First-principles data

Li₂BaTiSe₄ (No. 121) by r²SCAN+rVV10 -> principal EFG component Vzz at the Se site 0.88 ×10²¹ V/m², electric field gradient asymmetry η at the selenium nucleus 0.77